Simulation summary

We ran r2SCAN meta-GGA on CdBe4Te5 (I-4m2) and found that its volume is 24.9 Å³/atom. We ran r2SCAN+D3(BJ)-ATM on V2AlC MAX phase (P63/mmc) (-0.5% biaxial strain in the (10-10) plane) and found that its volume is 11.6 Å³/atom.